A neutral vacant Ge site in beta-Ge3N4 (cell size N_atoms = 28) was studied in vdW-DF-cx, where its computed widest DOS gap near the Fermi level EF equals 1.229 eV and its computed electronic gap between occupied and empty levels equals 0.000 eV.